Simulation summary

| compound | space group | system | functional | remark | result |
|---|---|---|---|---|---|
| c-BAs | - | boron-site nickel (NiB), charge -1, 2 unpaired electrons, no free-carrier scattering | HSE06 (partly with r²SCAN force constants) + T-matrix and Boltzmann transport | the same calculation in r2SCAN missed its lab check on dopants that give free carriers; leaves out scattering by the defect's spin or reorientation; from a small supercell, whose images affect the defect strongly; rough, as an atom is too loosely held to be harmonic | critical defect concentration for a 10% drop in κ_L at room temperature 3.3e+17 per cm³; critical defect concentration for a 50% drop in κ_L at room temperature 3.5e+18 per cm³ |
| rutile SnO2 | - | oxygen-site phosphorus (PO), charge +5, P relaxed off the site, like an interstitial beside a vacancy, no free-carrier scattering, averaged over directions | r²SCAN + T-matrix and Boltzmann transport | this method missed its lab check on dopants that give free carriers; the defect's scattering is probably a little low; its structure depends on the supercell's size | critical defect concentration for a 10% drop in κ_L at room temperature 4.1e+18 per cm³; critical defect concentration for a 50% drop in κ_L at room temperature 5.5e+19 per cm³ |
| cubic BP | - | sodium interstitial defect (Na_i), charge +1, no free-carrier scattering | r²SCAN + T-matrix and Boltzmann transport | this method missed its lab check on dopants that give free carriers | critical defect concentration for a 10% drop in κ_L at room temperature 7.3e+18 per cm³; critical defect concentration for a 50% drop in κ_L at room temperature 1.1e+20 per cm³ |
| InP | - | boron interstitial defect (B_i), charge +1, no free-carrier scattering | HSE06 (partly with r²SCAN force constants) + T-matrix and Boltzmann transport | the same calculation in r2SCAN missed its lab check on dopants that give free carriers; the defect's scattering is probably a little low | critical defect concentration for a 10% drop in κ_L at room temperature 7.8e+17 per cm³; critical defect concentration for a 50% drop in κ_L at room temperature 2e+19 per cm³ |
| zinc-blende SiC | - | carbon-site cadmium (CdC), charge +4, no free-carrier scattering | PBEsol (partly with r²SCAN force constants) + T-matrix and Boltzmann transport | the same calculation in r2SCAN missed its lab check on dopants that give free carriers; the defect's scattering is probably a little low; from a small supercell, whose images affect the defect strongly | critical defect concentration for a 10% drop in κ_L at room temperature 8.6e+17 per cm³; critical defect concentration for a 50% drop in κ_L at room temperature 3.6e+19 per cm³ |
| ZnO | - | zinc-site sodium (NaZn), charge -1, no free-carrier scattering, averaged over directions | PBEsol (partly with r²SCAN force constants) + T-matrix and Boltzmann transport | the same calculation in r2SCAN missed its lab check on dopants that give free carriers; the defect's scattering is probably a little low | critical defect concentration for a 10% drop in κ_L at room temperature 5.3e+19 per cm³; critical defect concentration for a 50% drop in κ_L at room temperature 6.6e+20 per cm³ |
| AlN | - | boron interstitial defect (B_i), charge +1, no free-carrier scattering, averaged over directions | PBEsol (partly with r²SCAN force constants) + T-matrix and Boltzmann transport | the same calculation in r2SCAN missed its lab check on dopants that give free carriers; the defect's scattering is probably a little low | critical defect concentration for a 10% drop in κ_L at room temperature 4.9e+18 per cm³; critical defect concentration for a 50% drop in κ_L at room temperature 7.7e+19 per cm³ |
| zinc-blende Ge0.5Si0.5 | - | silicon-site lead (PbSi), ordered model, neutral | PBEsol (partly with r²SCAN force constants) + T-matrix and Boltzmann transport | the same calculation in r2SCAN missed its lab check; the real, disordered material conducts heat much less well | critical defect concentration for a 10% drop in κ_L at room temperature 9.2e+17 per cm³; critical defect concentration for a 50% drop in κ_L at room temperature 3.5e+19 per cm³ |
| zinc-blende BN | - | silicon interstitial defect (Si_i), neutral | HSE06 (partly with r²SCAN force constants) + T-matrix and Boltzmann transport | the same calculation in r2SCAN missed its lab check; from a small supercell, whose images affect the defect strongly | critical defect concentration for a 10% drop in κ_L at room temperature 2e+18 per cm³; critical defect concentration for a 50% drop in κ_L at room temperature 2.7e+19 per cm³ |
| ZnInGaO4 | R3m | Be on In's site, ordered model, charge -1, Be relaxed off the site, no free-carrier scattering, averaged over directions | r²SCAN + T-matrix and Boltzmann transport | this method missed its lab check on dopants that give free carriers; the defect's scattering is probably a little low; the real, disordered material conducts heat much less well | critical defect concentration for a 10% drop in κ_L at room temperature 4.8e+19 per cm³; critical defect concentration for a 50% drop in κ_L at room temperature 8.8e+20 per cm³ |
| wurtzite GaN | P63mc | O on N's site, charge +1, no free-carrier scattering, averaged over directions | PBEsol (partly with r²SCAN force constants) + T-matrix and Boltzmann transport | the same calculation in r2SCAN missed its lab check on dopants that give free carriers; the defect's scattering is probably a little low | critical defect concentration for a 10% drop in κ_L at room temperature 4.5e+19 per cm³; critical defect concentration for a 50% drop in κ_L at room temperature 9.3e+20 per cm³ |
| GaAs | - | arsenic-site germanium (GeAs), charge -1, no free-carrier scattering | r²SCAN + T-matrix and Boltzmann transport | this method missed its lab check on dopants that give free carriers; the defect's scattering is probably a little low; the change in the bonds probably reaches beyond the atoms calculated | critical defect concentration for a 10% drop in κ_L at room temperature 1.6e+20 per cm³ |
| MgO | - | magnesium-site lead (PbMg), neutral | HSE06 (partly with r²SCAN force constants) + T-matrix and Boltzmann transport | the same calculation in r2SCAN missed its lab check | critical defect concentration for a 10% drop in κ_L at room temperature 1.1e+19 per cm³; critical defect concentration for a 50% drop in κ_L at room temperature 1.8e+20 per cm³ |
| InN | - | indium-site arsenic (AsIn), charge +2, no free-carrier scattering, averaged over directions | PBEsol (partly with r²SCAN force constants) + T-matrix and Boltzmann transport | the same calculation in r2SCAN missed its lab check on dopants that give free carriers; the defect's scattering is probably a little low; the host's gap nearly or wholly closes in this functional | critical defect concentration for a 10% drop in κ_L at room temperature 6.7e+18 per cm³; critical defect concentration for a 50% drop in κ_L at room temperature 1.3e+20 per cm³ |
| corundum-type Ga2O3 | - | gallium-site boron (BGa), neutral, B relaxed off the site, averaged over directions | HSE06 (partly with r²SCAN force constants) + T-matrix and Boltzmann transport | the same calculation in r2SCAN missed its lab check; the change in the bonds probably reaches beyond the atoms calculated | critical defect concentration for a 10% drop in κ_L at room temperature 5.6e+19 per cm³; critical defect concentration for a 50% drop in κ_L at room temperature 9.8e+20 per cm³ |
| β-Si3N4 | P63/m | interstitial O, charge -2, no free-carrier scattering, averaged over directions | HSE06 (partly with r²SCAN force constants) + T-matrix and Boltzmann transport | the same calculation in r2SCAN missed its lab check on dopants that give free carriers; the defect's scattering is probably a little low; this method makes the pure crystal's conductivity far too high; a defect's relative effect may be much too large | critical defect concentration for a 10% drop in κ_L at room temperature 8.3e+18 per cm³; critical defect concentration for a 50% drop in κ_L at room temperature 1.3e+20 per cm³ |
| C | Fd-3m | Mn on C's site, charge +1, 2 unpaired electrons, no free-carrier scattering | r²SCAN + T-matrix and Boltzmann transport | this method missed its lab check on dopants that give free carriers; leaves out scattering by the defect's spin or reorientation | critical defect concentration for a 10% drop in κ_L at room temperature 1.5e+18 per cm³; critical defect concentration for a 50% drop in κ_L at room temperature 2.3e+19 per cm³ |
| AlAs | - | aluminum-site indium (InAl), neutral | PBEsol (partly with r²SCAN force constants) + T-matrix and Boltzmann transport | the same calculation in r2SCAN missed its lab check | critical defect concentration for a 10% drop in κ_L at room temperature 3.8e+18 per cm³; critical defect concentration for a 50% drop in κ_L at room temperature 8.1e+19 per cm³ |
| bixbyite In2O3 | - | indium-site scandium (ScIn), C2-symmetric In site, neutral | PBEsol (partly with r²SCAN force constants) + T-matrix and Boltzmann transport | the same calculation in r2SCAN missed its lab check | critical defect concentration for a 10% drop in κ_L at room temperature 3.8e+20 per cm³ |
| α-Al2O3 | - | aluminum-site gadolinium (GdAl), neutral, averaged over directions | HSE06 (partly with r²SCAN force constants) + T-matrix and Boltzmann transport | the same calculation in r2SCAN missed its lab check; may not be converged in the phonon mesh | critical defect concentration for a 10% drop in κ_L at room temperature 1.3e+19 per cm³; critical defect concentration for a 50% drop in κ_L at room temperature 2.3e+20 per cm³ |
| Si | - | substitutional selenium (SeSi), charge +2, no free-carrier scattering | r²SCAN + T-matrix and Boltzmann transport | this method missed its lab check on dopants that give free carriers | critical defect concentration for a 10% drop in κ_L at room temperature 6.5e+18 per cm³; critical defect concentration for a 50% drop in κ_L at room temperature 1.2e+20 per cm³ |
| AlSb | - | antimony-site carbon (CSb), charge -1, no free-carrier scattering | r²SCAN + T-matrix and Boltzmann transport | this method missed its lab check on dopants that give free carriers; the defect's scattering is probably a little low | critical defect concentration for a 10% drop in κ_L at room temperature 2.7e+18 per cm³; critical defect concentration for a 50% drop in κ_L at room temperature 4.9e+19 per cm³ |